Simulation summary

clean tungsten (110) surface, ordered monolayer of the phosphonic acid C6H2F5O3P (R-PO(OH)2 → RPO3H* + ½ H2, R = pentafluorophenyl) | r2SCAN+rVV10 on rev-vdW-DF2 geometries (remark: not checked against measurements; a small difference, which magnifies errors) | energy change per molecule added on taking the packing density from 2.83 to 3.54 per nm² (negative if energy is released) -3.6 eV | energy change per molecule added on taking the packing density from 3.54 to 4.04 per nm² (negative if energy is released) -5.0 eV
bare rutile SnO2(110), ordered monolayer of the carboxylic acid C19H38O2 (R-COOH → RCOO* + H*, R = octadecyl, H* on a surface anion) | optB88-vdW on rev-vdW-DF2 geometries (remark: not checked against measurements; sensitive to the slab's thickness; a small difference, which magnifies errors; at one density or more, not every molecule is bonded to the surface; at one density or more, protons moved, so the layer isn't quite the equation's product) | energy change per molecule added on taking the packing density from 3.11 to 4.66 per nm² (negative if energy is released) -3.1 eV
bare CoSi2(111), ending in a Si-Co-Si trilayer, ordered monolayer of the carboxylic acid C7H6O2 (R-COOH → RCOO* + ½ H2, R = phenyl) | optB88-vdW on rev-vdW-DF2 geometries (remark: not checked against measurements; a small difference, which magnifies errors) | energy change per molecule added on taking the packing density from 3.28 to 4.10 per nm² (negative if energy is released) -3.0 eV
clean monoclinic ZrO2(001), ordered monolayer of the thiol C8H18S (R-SH → RS* + H*, R = octyl, H* on a surface anion) | r2SCAN+rVV10 on rev-vdW-DF2 geometries (remark: not checked against measurements; the surface may rebuild to a lower form; a small difference, which magnifies errors; at one density or more, includes a rearrangement of the surface) | energy change per molecule added on taking the packing density from 2.48 to 3.73 per nm² (negative if energy is released) -2.3 eV
bare Pd(111), ordered monolayer of the phosphonic acid C12H27O3P (R-PO(OH)2 → RPO3H* + ½ H2, R = dodecyl) | rev-vdW-DF2 (remark: not checked against measurements; r2SCAN+rVV10's magnetism here may be an artefact; a small difference, which magnifies errors; at one density or more, without spin, though the layer may be magnetic) | energy change per molecule added on taking the packing density from 3.81 to 4.36 per nm² (negative if energy is released) -1.1 eV | energy change per molecule added on taking the packing density from 4.36 to 5.09 per nm² (negative if energy is released) -1.0 eV
bare WC(0001), ending in W, ordered monolayer of the amine C4H11N (R-NH2 → RNH2*, R = butyl) | r2SCAN+rVV10 on rev-vdW-DF2 geometries (remark: not checked against measurements; a small difference, which magnifies errors) | energy change per molecule added on taking the packing density from 3.90 to 4.55 per nm² (negative if energy is released) -1.0 eV | energy change per molecule added on taking the packing density from 4.55 to 5.47 per nm² (negative if energy is released) -0.8 eV
pristine (0001) face of the α polymorph of Al2O3, ordered monolayer of the phosphonic acid C11H26NO3P (R-PO(OH)2 → RPO3H* + H*, R = 11-aminoundecyl, H* on a surface anion) | BEEF-vdW on rev-vdW-DF2 geometries (remark: not checked against measurements; a small difference, which magnifies errors; at one density or more, protons moved, so the layer isn't quite the equation's product; at one density or more, includes a rearrangement of the surface) | energy change per molecule added on taking the packing density from 2.56 to 3.41 per nm² (negative if energy is released) -2.1 eV | energy change per molecule added on taking the packing density from 3.41 to 5.11 per nm² (negative if energy is released) -2.1 eV
bare ZrN(100), ordered monolayer of the carboxylic acid C9H18O2 (R-COOH → RCOO* + ½ H2, R = octyl) | optB88-vdW on rev-vdW-DF2 geometries (remark: not checked against measurements; a small difference, which magnifies errors) | energy change per molecule added on taking the packing density from 3.18 to 3.82 per nm² (negative if energy is released) -4.2 eV | energy change per molecule added on taking the packing density from 3.82 to 4.77 per nm² (negative if energy is released) -4.1 eV
bare GeO2(110) in the rutile structure, ordered monolayer of the sulfonic acid C10H5F17O3S (R-SO3H → RSO3* + H*, R = 1H,1H,2H,2H-perfluorodecyl, H* on a surface anion) | BEEF-vdW on rev-vdW-DF2 geometries (remark: not checked against measurements; sensitive to the slab's thickness; a small difference, which magnifies errors) | energy change per molecule added on taking the packing density from 2.24 to 2.80 per nm² (negative if energy is released) -3.0 eV | energy change per molecule added on taking the packing density from 2.80 to 3.74 per nm² (negative if energy is released) -1.1 eV
bare Ir(111), ordered monolayer of the carboxylic acid C7H5F9O2 (R-COOH → RCOO* + ½ H2, R = 1H,1H,2H,2H-perfluorohexyl) | optB88-vdW on rev-vdW-DF2 geometries (remark: not checked against measurements; a thicker slab probably binds a little more strongly; a small difference, which magnifies errors) | energy change per molecule added on taking the packing density from 2.24 to 2.62 per nm² (negative if energy is released) -1.9 eV | energy change per molecule added on taking the packing density from 2.62 to 3.14 per nm² (negative if energy is released) -1.6 eV
bare TiO2(110) in the rutile structure, ordered monolayer of the phosphonic acid C2H7O3P (R-PO(OH)2 → RPO3H* + H*, R = ethyl, H* on a surface anion) | r2SCAN+rVV10 on rev-vdW-DF2 geometries (remark: not checked against measurements; sensitive to the slab's thickness; a small difference, which magnifies errors; at one density or more, not every molecule is bonded to the surface; at one density or more, a proton has passed between the heads, so the equation gives their average form; at one density or more, protons moved, so the layer isn't quite the equation's product) | energy change per molecule added on taking the packing density from 3.49 to 5.23 per nm² (negative if energy is released) -1.1 eV
bare tetragonal SrTiO3(001), TiO2-ended, ordered monolayer of the phosphonic acid C4H11O3P (R-PO(OH)2 → RPO3H* + H*, R = butyl, H* on a surface anion) | BEEF-vdW on rev-vdW-DF2 geometries (remark: not checked against measurements; a small difference, which magnifies errors; at one density or more, a proton has passed between the heads, so the equation gives their average form) | energy change per molecule added on taking the packing density from 3.30 to 4.95 per nm² (negative if energy is released) -0.5 eV
pristine (0001) surface of hexagonal La2O3, ordered monolayer of C6H6O (R-OH → RO* + H*, R = phenyl, H* on a surface anion) | BEEF-vdW on rev-vdW-DF2 geometries (remark: not checked against measurements; a small difference, which magnifies errors; at one density or more, includes a rearrangement of the surface) | energy change per molecule added on taking the packing density from 2.99 to 3.74 per nm² (negative if energy is released) -1.6 eV | energy change per molecule added on taking the packing density from 3.74 to 4.99 per nm² (negative if energy is released) -0.2 eV
bare (100) surface of MgO, ordered monolayer of the sulfonic acid C10H5F17O3S (R-SO3H → RSO3* + H*, R = 1H,1H,2H,2H-perfluorodecyl, H* on a surface anion) | BEEF-vdW on rev-vdW-DF2 geometries (remark: not checked against measurements; a small difference, which magnifies errors) | energy change per molecule added on taking the packing density from 2.84 to 3.25 per nm² (negative if energy is released) -2.5 eV | energy change per molecule added on taking the packing density from 3.25 to 3.79 per nm² (negative if energy is released) -3.1 eV
clean β-Mo2N(001) slab, ordered monolayer of the carboxylic acid C9H18O2 (R-COOH → RCOO* + ½ H2, R = octyl) | rev-vdW-DF2 (remark: not checked against measurements; r2SCAN+rVV10's magnetism here may be an artefact; the uncoated surface has a lower, rebuilt form; a small difference, which magnifies errors) | energy change per molecule added on taking the packing density from 3.69 to 5.54 per nm² (negative if energy is released) -3.2 eV
bare (110) surface of RuO2, ordered monolayer of the carboxylic acid C19H38O2 (R-COOH → RCOO* + H*, R = octadecyl, H* on a surface anion) | r2SCAN+rVV10 on rev-vdW-DF2 geometries (remark: not checked against measurements; r2SCAN+rVV10's magnetism here may be an artefact; a small difference, which magnifies errors; at one density or more, not every molecule is bonded to the surface; at one density or more, protons moved, so the layer isn't quite the equation's product; at one density or more, without spin, though the layer may be magnetic) | energy change per molecule added on taking the packing density from 3.40 to 5.10 per nm² (negative if energy is released) -2.1 eV
clean β-Ga2O3(010) slab, ordered monolayer of the carboxylic acid C7H6O2 (R-COOH → RCOO* + H*, R = phenyl, H* on a surface anion) | rev-vdW-DF2 (remark: not checked against measurements; the uncoated surface has a lower, rebuilt form; a small difference, which magnifies errors) | energy change per molecule added on taking the packing density from 1.46 to 2.91 per nm² (negative if energy is released) -2.4 eV | energy change per molecule added on taking the packing density from 2.91 to 4.37 per nm² (negative if energy is released) -2.4 eV
clean nickel (111) surface, ordered monolayer of the phosphonic acid C10H6F17O3P (R-PO(OH)2 → RPO3H* + ½ H2, R = 1H,1H,2H,2H-perfluorodecyl) | rev-vdW-DF2 (remark: not checked against measurements; a small difference, which magnifies errors) | energy change per molecule added on taking the packing density from 2.40 to 2.75 per nm² (negative if energy is released) -0.3 eV | energy change per molecule added on taking the packing density from 2.75 to 3.21 per nm² (negative if energy is released) -3.7 eV
clean tantalum (110) surface, ordered monolayer of the carboxylic acid C7H5F9O2 (R-COOH → RCOO* + ½ H2, R = 1H,1H,2H,2H-perfluorohexyl) | r2SCAN+rVV10 on rev-vdW-DF2 geometries (remark: not checked against measurements; a small difference, which magnifies errors; at one density or more, a carboxylate has bent over, and binds through its carbon too) | energy change per molecule added on taking the packing density from 2.61 to 3.26 per nm² (negative if energy is released) -5.5 eV | energy change per molecule added on taking the packing density from 3.26 to 3.72 per nm² (negative if energy is released) -2.7 eV
clean copper (110) surface, ordered monolayer of the thiol C6H6S (R-SH → RS* + ½ H2, R = phenyl) | BEEF-vdW on rev-vdW-DF2 geometries (remark: not checked against measurements; without the metal adatoms that real thiolates bind; a thicker slab binds a little more weakly; a small difference, which magnifies errors) | energy change per molecule added on taking the packing density from 3.72 to 4.46 per nm² (negative if energy is released) -1.4 eV
bare Rh(111), ordered monolayer of the phosphonic acid C4H11O3P (R-PO(OH)2 → RPO3H* + ½ H2, R = butyl) | optB88-vdW on rev-vdW-DF2 geometries (remark: not checked against measurements; a small difference, which magnifies errors) | energy change per molecule added on taking the packing density from 3.22 to 4.02 per nm² (negative if energy is released) -2.0 eV | energy change per molecule added on taking the packing density from 4.02 to 4.60 per nm² (negative if energy is released) -1.9 eV
clean aluminum (111) surface, ordered monolayer of the amine C10H6F17N (R-NH2 → RNH2*, R = 1H,1H,2H,2H-perfluorodecyl) | optB88-vdW on rev-vdW-DF2 geometries (remark: not checked against measurements; a thicker slab binds a little more weakly; a small difference, which magnifies errors) | energy change per molecule added on taking the packing density from 2.42 to 2.90 per nm² (negative if energy is released) -1.6 eV | energy change per molecule added on taking the packing density from 2.90 to 3.63 per nm² (negative if energy is released) -2.0 eV
(0001) face of beta-Si3N4 covered with 6.0 OH and 6.0 NH per nm², ordered monolayer of the silanetriol C7H10O3Si (O-H* + R-Si(OH)3 → O-Si(OH)2R* + H2O, R = benzyl) | optB88-vdW on rev-vdW-DF2 geometries (remark: not checked against measurements; the silanes aren't cross-linked; the uncoated surface has a lower, rebuilt form; a small difference, which magnifies errors) | energy change per molecule added on taking the packing density from 2.00 to 4.00 per nm² (negative if energy is released) -1.0 eV
bare (10-10) surface of GaN, ordered monolayer of the phosphonic acid C12H11O3P (R-PO(OH)2 → RPO3H* + H*, R = biphenyl-4-yl, H* on a surface anion) | rev-vdW-DF2 (remark: not checked against measurements; a small difference, which magnifies errors; at one density or more, protons moved, so the layer isn't quite the equation's product) | energy change per molecule added on taking the packing density from 2.43 to 3.04 per nm² (negative if energy is released) -6.4 eV | energy change per molecule added on taking the packing density from 3.04 to 4.06 per nm² (negative if energy is released) -2.6 eV